Within r²SCAN, Sr₂CaGe₂ (P4/mbm, No. 127) is found to have an interstitial electron count per f.u. of 0.26. Within r2SCAN+rVV10, Ba₃CuAg (C2/m, No. 12) is found to have an interstitial electron count per f.u. of 0.04.